When AsBaRh2Sn (I4mm) is calculated with r2SCAN, the Rh–As nearest-neighbor distance is 2.41 Å, the Rh–Sn nearest-neighbor distance is 2.62 Å and the Ba–As nearest-neighbor distance is 3.45 Å.

We ran r2SCAN on NbO5V (P4/nmm) (remark: has imaginary modes) and found that its high-frequency relative permittivity is 5.00, its refractive index n is 2.24, its linear birefringence is 0.311, its R (below Eg) is 0.146, its αel is 12.8 Å³ per formula unit and its max. polar LO freq. is 1033 cm-1.

When Ba2MoO4 (I4/mmm) is calculated with r2SCAN, the Mo–O nearest-neighbor distance is 2.01 Å and the Ba–O nearest-neighbor distance is 2.69 Å.

We ran r2SCAN on Al3NO3 (R-3m) and found that its calculated electronic band gap is 4.99 eV.

When SnTe2S6 (C2/m) is calculated with r2SCAN with spin–orbit coupling (remark: The undoped crystal's own electrons and holes change the coefficient by 10 μV/K or more up to 10¹⁸ per cm³ at 600 K and up to 10¹⁹ at 900 K, and the second set's often at heavier doping and lower temperature too. Those values hang on the gap, and on giving electrons and holes the same relaxation time. r2SCAN usually makes a gap too narrow. HSE06 gives these bands a gap of 1.13 eV), the undoped Seebeck coefficient α at 600 K (scattering rate ∝ DOS) is -662 uV/K and the undoped Seebeck coefficient α at 900 K (scattering rate ∝ DOS) is -427 uV/K.

We ran PBEsol on HSE06 bands with spin–orbit coupling on valence-band holes in As3Ga4P (P-43m) and found that its drift mobility μd at room temperature is 410 cm² V⁻¹ s⁻¹, its weighted mobility (T = 300 K) is 200 cm² V⁻¹ s⁻¹, its D(300 K) is 11 cm²/s, its carrier momentum relaxation time τm at room temperature is 94 fs, its acoustic-phonon resistivity share ρac/ρ to the nearest 5% is 25 and its conductivity mass (300 K) is 0.41 m0.

We ran r2SCAN with spin–orbit coupling on electrons in cubic BaF2 (Fm-3m) and found that its Seebeck coefficient at room temperature and a carrier concentration of 1e+18 cm⁻³ is -406 uV/K, its Seebeck coefficient at room temperature and a carrier concentration of 1e+19 cm⁻³ is -215 uV/K, its Seebeck coefficient at room temperature and a carrier concentration of 1e+20 cm⁻³ is -70 uV/K and its Seebeck coefficient at room temperature and a carrier concentration of 1e+21 cm⁻³ is -56 uV/K.

When BO5SbZn (C2/c) is calculated with r2SCAN (remark: has imaginary modes; without LO-TO splitting), the ω_max(Γ) is 997 cm-1.

When Al2CaO4 (P21) is calculated with r2SCAN (remark: without LO-TO splitting), the ω_max(Γ) is 895 cm-1.

When F6Rb3V (C2/m) is calculated with r2SCAN+U and HSE06, the high-frequency relative permittivity is 2.06, the lattice contribution to the static dielectric constant is 4.10, the refractive index n is 1.44, the linear birefringence is 0.003, the R (below Eg) is 0.032 and the αel is 11.6 Å³ per formula unit.

When InSe2 (C2/m) is calculated with r2SCAN with spin–orbit coupling (remark: The undoped crystal's own electrons and holes change the coefficient by 10 μV/K or more up to 10¹⁸ per cm³ at 600 K and up to 10¹⁹ at 900 K, and the second set's often at heavier doping and lower temperature too. Those values, of which some even have their sign reversed, hang on the gap, and on giving electrons and holes the same relaxation time. r2SCAN usually makes a gap too narrow. HSE06 gives these bands a gap of 0.87 eV), the undoped Seebeck coefficient α at room temperature (scattering rate ∝ DOS) is -856 uV/K, the undoped Seebeck coefficient α at 600 K (scattering rate ∝ DOS) is -436 uV/K and the undoped Seebeck coefficient α at 900 K (scattering rate ∝ DOS) is -289 uV/K.

When NdZnAsO (P4/nmm) is calculated with r2SCAN with spin–orbit coupling (remark: The undoped crystal's own electrons and holes change the coefficient by 10 μV/K or more up to 10¹⁸ per cm³ at 900 K, and the second set's often at heavier doping and lower temperature too. Those values hang on the gap, and on giving electrons and holes the same relaxation time. r2SCAN usually makes a gap too narrow. In the DFT code and without spin-orbit coupling, HSE06 gives these bands a gap of 1.61 eV), the intrinsic a-axis conductivity per unit relaxation time (σa/τ) at T = 600 K is 0.00019 ×10¹⁸ per Ω m s, the intrinsic a-axis conductivity per unit relaxation time (σa/τ) at T = 900 K is 0.012 ×10¹⁸ per Ω m s, the intrinsic σ/τ along c at 600 K is 3e-05 ×10¹⁸ per Ω m s and the intrinsic σ/τ along c at 900 K is 0.0017 ×10¹⁸ per Ω m s.

When the Sr(3d5/2) photoemission peak of O8Sr2Ti3 (C2/m) is calculated with HSE06, the core-level binding energy referenced to the VBM is 128.88 eV.

When GeRuS (Pmn21) is calculated with r2SCAN, the electron Fröhlich coupling constant is 0.373, the electron polaron binding energy is 11 meV, the electron polaron mass is 0.78 m0, the Fröhlich α (holes) is 0.467, the polaron binding energy Ep (holes) is 14 meV and the effective mass of the hole polaron is 1.2 m0.

When 2H-LiNbS2 is calculated with r2SCAN, the one-dimensional r.m.s. amplitude of vibration of lithium atoms at 298 K is 0.128 Å, the one-dimensional r.m.s. amplitude of vibration of niobium atoms at 298 K is 0.059 Å and the one-dimensional r.m.s. amplitude of vibration of sulfur atoms at 298 K is 0.070 Å.

When valence-band holes in CuGaSe2 (P3m1) is calculated with r2SCAN with spin–orbit coupling (remark: The undoped crystal's own electrons and holes change the coefficient by 10 μV/K or more up to 10²⁰ per cm³ at 300 K, up to 10²¹ at 600 K and up to 10²¹ at 900 K, and the second set's often at heavier doping and lower temperature too. Those values, of which some even have their sign reversed, hang on the overlap, and on giving electrons and holes the same relaxation time. r2SCAN can close a real gap. HSE06 gives these bands no gap), the Seebeck coefficient at 600 K and a carrier concentration of 1e+18 cm⁻³ is -22 uV/K, the Seebeck coefficient at 600 K and a carrier concentration of 1e+19 cm⁻³ is -21 uV/K, the Seebeck coefficient at 600 K and a carrier concentration of 1e+20 cm⁻³ is -11 uV/K and the Seebeck coefficient at 600 K and a carrier concentration of 1e+21 cm⁻³ is 61 uV/K.

We ran r2SCAN+U+rVV10 and HSE06 on F2FeN (C2/m) and found that its max. polar LO freq. is 497 cm-1.

When FeN (F-43m) is calculated with PBEsol+U, the peak electromechanical coupling k² of the shear thickness mode is 1.7 %, the maximum clamped-film piezoelectric constant e31,f is 0.54 C/m2 and the highest piezoelectric harvester figure of merit is 1.5 GPa.

We ran r2SCAN on Sr2Ag2TeSeF2 (P4mm) and found that its rms thermal displacement of Ag atoms parallel to c at 298 K is 0.143 Å, its root-mean-square displacement of silver perpendicular to the c axis at 298 K is 0.150 Å, its rms thermal displacement of Sr atoms parallel to c at 298 K is 0.110 Å, its root-mean-square displacement of strontium perpendicular to the c axis at 298 K is 0.096 Å, its rms thermal displacement of Te atoms parallel to c at 298 K is 0.107 Å and its root-mean-square displacement of tellurium perpendicular to the c axis at 298 K is 0.101 Å.

When KSbO3-type Ir3La3O11 is calculated with r2SCAN, the arithmetic mean of the phonon frequencies is 335 cm-1, the ΘD from the first moment of the phonon DOS is 642 K, the width of the largest phonon bandgap is 11 cm-1, the energy of zero-point lattice vibrations is 62.2 meV/atom and the specific heat at constant volume at 298 K is 0.284 kJ/(kg K).

When CrOCl (Pmmn) (at 600 K) is calculated with r2SCAN+U+rVV10, the κL ∥ a (within one 100 nm grain) is 14 W/mK, the lattice contribution to the thermal conductivity along b within one grain of size 100 nm is 10 W/mK and the κL ∥ c (within one 100 nm grain) is 0.56 W/mK.

We ran r2SCAN on Y2NCl3 (Pbcn) and found that its electron Fröhlich coupling constant is 3.37, its electron polaron binding energy is 147 meV, its electron polaron mass is 2.6 m0 and its mean polar LO phonon energy is 42 meV.

We ran r2SCAN on C14 Laves phase Tc2Th and found that its pressure coefficient of the highest-frequency mode is 3.6 cm-1/GPa, its Grüneisen constant of the highest-frequency vibration is 2.38, its lowest mode gamma of vibrations at 50 cm-1 or higher is -0.6 and its incompressibility is 169 GPa.

We ran r2SCAN on X2-Er2O5Si (C2/c) and found that its highest lattice vibrational frequency is 1058 cm-1, its frequency of the uppermost LO branch as q → 0 is 1057 cm-1, its arithmetic mean of the phonon frequencies is 406 cm-1, its ΘD from the first moment of the phonon DOS is 779 K, its width of the largest phonon bandgap is 236 cm-1 and its energy of zero-point lattice vibrations is 75.6 meV/atom.